Within GAM, RuI₃ in P6₃/mcm, No. 193 is found to have a density of electronic states g(E) within roughly 0.4 eV on either side of the Fermi level of 0.964 states/eV per atom.
A neutral Si vacancy defect (site 4 of 4) in Si₂CGe in Pmc2₁, No. 26 (supercell of 32 atoms) was studied in DFT (PBEsol), where its density of electronic states g(E) within roughly 0.4 eV on either side of the Fermi level equals 0.203 states/eV per atom.
A neutral W vacancy defect (next to 2 Ti and 6 W) in Ti₃W₅ in C2/m, No. 12 (supercell of 24 atoms) was studied in DFT-LDA, where its density of electronic states g(E) within roughly 0.4 eV on either side of the Fermi level equals 1.063 states/eV per atom.
Y₅Ru₂Au in Fmmm, No. 69 was studied in optB88-vdW, where its density of electronic states g(E) within roughly 0.4 eV on either side of the Fermi level equals 0.806 states/eV per atom.
Within DFT-LDA, Sb at the Se position (site 1 of 4) in TaMoS₂Se₂ in P3m1, No. 156 (sublattice concentration 1/12) is found to have a density of electronic states g(E) within roughly 0.4 eV on either side of the Fermi level of 0.531 states/eV per atom.
Hf at the Nb position in Sr₃Nb₄O₁₂ in Im-3, No. 204 (sublattice concentration 1/8) was studied in HSE06 hybrid DFT, where its density of electronic states g(E) within roughly 0.4 eV on either side of the Fermi level equals 0.140 states/eV per atom.
Within HSE06 hybrid DFT, a neutral Ta vacancy defect (next to 2 Mo, 2 Ta and 4 W) in Ta₅W₅Mo₂ in C2/m, No. 12 (supercell of 36 atoms) is found to have a density of electronic states g(E) within roughly 0.4 eV on either side of the Fermi level of 0.510 states/eV per atom.
Cl at the Se position (4-fold site) in Rh₄InSe₈ in I-4m2, No. 119 (sublattice concentration 1/16) was studied in r2SCAN meta-GGA, where its density of electronic states g(E) within roughly 0.4 eV on either side of the Fermi level equals 0.450 states/eV per atom.
Within DFT (PBEsol), ZrFe₄Al₈ in C2/m, No. 12 (remark: doubtful: it relaxed to a cell whose proportions differ from the given one's by over 8%) is found to have a density of electronic states g(E) within roughly 0.4 eV on either side of the Fermi level of 0.550 states/eV per atom, a spin polarization around the Fermi energy of -18.03 % and a largest atomic spin magnetic moment of 1.301 Bohr magnetons.
Ni substituting for Cu (site 2 of 2) in Cu6InSn in P-6m2 (1 in 18) was studied in DFT (PBEsol) (remark: doubtful), where its density of electronic states g(E) within roughly 0.4 eV on either side of the Fermi level equals 0.305 states/eV per atom.
Ti at the Zr position in ZrNbAl₄ in F-43m, No. 216 (sublattice concentration 1/4) was studied in OFR2, where its density of electronic states g(E) within roughly 0.4 eV on either side of the Fermi level equals 0.437 states/eV per atom.
Al at the In position in La₂Pt₂In in P4/mbm, No. 127 (sublattice concentration 1/6) was studied in r2SCAN meta-GGA, where its density of electronic states g(E) within roughly 0.4 eV on either side of the Fermi level equals 0.605 states/eV per atom.
Ru at the In position in fluorite-type AuIn₂ (Ru doping level: 6.25%) was studied in HSE06 hybrid DFT, where its density of electronic states g(E) within roughly 0.4 eV on either side of the Fermi level equals 0.383 states/eV per atom.
MoVS₃Se in Pmm2, No. 25 was studied in mBEEF, where its density of electronic states g(E) within roughly 0.4 eV on either side of the Fermi level equals 0.487 states/eV per atom.
Within r²SCAN+SOC, Pb at the Mg position in MgZr₂In in P4/mmm, No. 123 (sublattice concentration 1/8) is found to have a density of electronic states g(E) within roughly 0.4 eV on either side of the Fermi level of 0.757 states/eV per atom.
Bi at the Si position (next to 1 Ir, 4 Ni and 4 Pd) in IrPdNi₂Si₂ in P4mm, No. 99 (sublattice concentration 1/8) was studied in vdW-DF3-opt1, where its density of electronic states g(E) within roughly 0.4 eV on either side of the Fermi level equals 0.362 states/eV per atom.
Within DFT (PBEsol), a neutral Zr-on-In antisite in Heusler ZrAu2In in Fm-3m (32-atom cell) is found to have a density of electronic states g(E) within roughly 0.4 eV on either side of the Fermi level of 0.439 states/eV per atom.
Within AM05, neutral interstitial C in Ti₂CSi MAX phase (supercell of 32 atoms) is found to have a density of electronic states g(E) within roughly 0.4 eV on either side of the Fermi level of 0.353 states/eV per atom.
As at the Sn position (8-fold site) in La₂Rh₄AgSn₃ in C222, No. 21 (sublattice concentration 1/9) was studied in rev-vdW-DF2, where its density of electronic states g(E) within roughly 0.4 eV on either side of the Fermi level equals 0.626 states/eV per atom.
A neutral Pd vacancy defect in Sr₂Pd₄Zn₅ in Fmmm, No. 69 (supercell of 33 atoms) was studied in HSE06 hybrid DFT, where its density of electronic states g(E) within roughly 0.4 eV on either side of the Fermi level equals 0.315 states/eV per atom.
La₄SbSe₂S in Imma, No. 74 was studied in HISS, where its density of electronic states g(E) within roughly 0.4 eV on either side of the Fermi level equals 0.383 states/eV per atom.
TiRh6Al5 in Cmmm was studied in r²SCAN+rVV10, where its density of electronic states g(E) within roughly 0.4 eV on either side of the Fermi level equals 0.464 states/eV per atom.
Si at the Ga position in ZrCu₂Ga in Fm-3m, No. 225 (sublattice concentration 1/8) was studied in r2SCAN meta-GGA, where its density of electronic states g(E) within roughly 0.4 eV on either side of the Fermi level equals 0.291 states/eV per atom.
Within r2SCAN meta-GGA, O at the F position in AgF₃ in Im-3, No. 204 (sublattice concentration 1/24) is found to have a density of electronic states g(E) within roughly 0.4 eV on either side of the Fermi level of 0.351 states/eV per atom.